First-principles data

| Crystal | Symmetry | Theory | Incompressibility [GPa] |
|---|---|---|---|
| Sr2Ag4Ga3Al | P-4m2 | r2SCAN | 62 |
| KTaS5 | P2_1/c, monoclinic | r2SCAN | 20 |
| BaTe4O9 | C2/c, monoclinic | r2SCAN | 34 |
| BaMg2Zn2 | I4/mmm | r2SCAN | 35 |